alpha-quartz GeO2, Ge-site Y, 0 charge state, S = 1/2, symmetry close to C1 by DD-PBE0 on HSE06 geometries (remark: a lower, rearranged state exists) -> net spin on all the Ge atoms -0.01 electrons, net spin on all the O atoms 1.02 electrons, net spin on all the Y atoms -0.01 electrons
RuO2 (No. 136), interstitial S diffusion, rate-limiting saddle for three-dimensional diffusion, S bonded to 3 O, with host Ru atoms pushed off their ideal sites by DFT (r2SCAN) (remark: run without spin, though r2SCAN would give the crystal moments) -> vibrational energy ħω of S in the fixed host (lower of two modes across the path) 51 meV, vibrational energy ħω of S in the fixed host (higher of two modes across the path) 65 meV
a-InGaZnO4 (cooling rate 270 K/ps), O atom (bonded to 2 In and 1 Ga; to 2 In, 1 Ga and 1 Zn without the defect; 3.87 Å from the defect) at interstitial H (charge +1; as a hydroxyl; nearest metals Zn at 2.6 Å, In at 2.6 Å, In at 2.7 Å, Zn at 2.9 Å and Ga at 3.2 Å) by DFT (r2SCAN) (remark: not checked against measurements; a learned potential made the glass; includes a lasting rearrangement of the glass; without the cell's charged background, about 0.2 eV higher per unit of positive charge; with the core hole its sign may differ) -> initial-state O 1s binding-energy shift (relative to its element's mean in the defect-free film) 0.58 eV, initial-state O 1s binding-energy shift (relative to the same atom without the defect) -0.06 eV
sinoite (Si2N2O), O-site F, spin magnetic moments of 1 and 0 μB in charge states 0 and -1, respectively, metastable in charge state -1 by DFT (r2SCAN) (remark: one charge is never the lowest (negative U); this method missed its lab check) -> transition level above valence band (0/-1) 4.00 eV, transition level below conduction band (0/-1) 1.63 eV
pristine (0001) facet of β-phase Si3N4, surface Si atom (bonded to 3 N, and to F of the adsorbate; 0.2 Å below the adsorbate-free surface's top heavy atom) beside reacted CF4 (split into CF2 (on N) and 2 × F (on Si)), 0.67 nm⁻² coverage by r²SCAN ΔSCF on r²SCAN+rVV10 geometries (remark: its lab check passed, but had no case like this; the surface is metastable, as it has a lower form; other products may be lower) -> core-level Si 2p3/2 binding energy (from the vacuum level of the adsorbate-free surface, calibrated to one measured line) 106.71 eV, core-level Si 2p3/2 binding-energy shift (relative to the substrate's own line) -0.10 eV, initial-state part of the Si 2p3/2 shift (relative to the substrate's own line) -0.45 eV, final-state (screening) part of the Si 2p3/2 shift (relative to the substrate's own line) 0.35 eV
ordered In0.25Al0.75P (No. 215), Al-site C, atomically ordered alloy, each species in equilibrium with its pure elemental phase by r²SCAN with HSE06 band edges (remark: not checked against measurements) -> formation energy with Fermi level in mid gap 5.34 eV, most stable charge with Fermi level in mid gap 1 e
Rh(CH2CHCHCH2)Cp adsorbed on Rh(100) by optB88-vdW//rev-vdW-DF2 (remark: the same calculation in rev-vdW-DF2 missed its lab check on binding energies; an adsorbate's ring lies on the surface, and has nearly left its metal) -> harmonic free energy of adsorption at 10 Pa (200 °C) -2.57 eV, harmonic free energy of adsorption at 10 Pa (300 °C) -2.27 eV, harmonic free energy of adsorption at 10 Pa (400 °C) -1.99 eV
a-WO3, reaction W-O + NH3 → W-NH2 + H-O of one molecule with one W-O bond, one site picked for a low-lying product, d(W–O) = 1.83 Å, ∠W–O–W = 112°, attacked W bound to 6 O, leaving O to 2 W by transition-state theory on r²SCAN+rVV10 (remark: not checked against measurements; a learned potential made the glass; other bonds change too; its cells are open ones, with large voids; the attacked bond doesn't fully break; no tunnelling or back reaction) -> log10 of the prefactor in s⁻¹ (including the zero-point term, 25 °C) 14.8, log10 of the prefactor in s⁻¹ (including the zero-point term, 400 °C) 13.4, log10 of the prefactor in s⁻¹ (including the zero-point term, 900 °C) 13.1
the gas-phase reaction Mo(CO)5(NCMe) → Mo(CO)5 + MeCN, NCMe: acetonitrile by a collision-limit estimate on PBE0-D3(BJ) (remark: not checked against measurements) -> log10 of an upper bound on the high-pressure rate constant in s⁻¹ (200 °C) 3.6, log10 of an upper bound on the high-pressure rate constant in s⁻¹ (300 °C) 6.1, log10 of an upper bound on the high-pressure rate constant in s⁻¹ (400 °C) 7.8
zinc-blende GaAs (F-43m), interstitial Pt, in its lowest form at each charge by DD-r²SCAN -> relaxation volume (charge 0) 17.1 Å³, slope of the formation energy with tensile biaxial strain in the (001) plane (charge 0) -91 meV/%, slope of the formation energy with tensile strain under uniaxial stress along [110] (charge 0, minimum over orientations) -46 meV/%, slope of the formation energy with tensile strain under uniaxial stress along [110] (charge 0, maximum over orientations) -44 meV/%
the reaction CH3OH* → CH2OH* + H* on Ir(111) precovered with 7.8 Cl per nm², 1.03 nm² cell by harmonic transition-state theory on rev-vdW-DF2 (remark: this method missed its lab check on clean surfaces' barriers; the barrier may be too high, as the path starts above the reactants' lowest state; the layer rearranges into a higher form than its reference, and a lower one may exist; the search may have missed a lower arrangement of the layer) -> log10 of the reaction probability per collision from the gas (300 °C, if the layer doesn't block it) -7.8
oxygen vacancy with an added fluorine atom near the interface of amorphous SiO2 deposited on monolayer MoS2, within non-crystalline SiO2, 1.8 Å from interface no. 1 by HSE06+D3(BJ) (remark: one site in one model; includes a wider rearrangement of the stack; not checked against measurements) -> binding energy (positive if bound) relative to a free F atom (charge +1 before and after) 6.88 eV, binding energy (positive if bound) relative to a free F atom (charge 0 before and after) 4.81 eV, binding energy (positive if bound) relative to a free F atom (Fermi level at the VBM of monolayer MoS2) 5.46 eV, binding energy (positive if bound) relative to a free F atom (Fermi level at mid-gap of monolayer MoS2) 5.44 eV, binding energy (positive if bound) relative to a free F atom (Fermi level at the CBM of monolayer MoS2) 4.81 eV